Calculated properties

According to r²SCAN, TaW2Mo (space group C2/m, No. 12) has a D(E) averaged from about 0.2 eV below to about 0.2 eV above E_F of 0.344 states/eV per atom, an average band velocity magnitude at E_F of 7.787 10⁵ m/s, an orientationally averaged unscreened plasma frequency of 6.620 eV and a ⟨ρλ⟩ (orientational average) of 10.78 10⁻¹⁶ Ω m². At the r²SCAN level, MgSnZn2Te4 (space group C2/m) shows a calculated density of 6.208 g/cm³, a ⟨d_NN⟩ of 2.935 Å, a cell length a of 13.96 Å, a cell parameter along the b axis of 4.195 Å, a length of lattice vector c of 7.273 Å and a β (conventional cell) of 100.1 °.